First-principles data

Fe2ScSbS5 (P21) was studied in r²SCAN+rVV10, where its calculated band gap Eg equals 0.59 eV. Al3NbO6 (Cmcm) was studied in DFT-r2SCAN, where its calculated band gap Eg equals 1.56 eV.